compound; space group; theory; remark; net spin moment [Bohr magnetons per atom]
ULi2S3; No. 12; DFT-r2SCAN; the magnetic order is undecided; 0.33
Co8S7; No. 38; DFT-r2SCAN; -; 0.00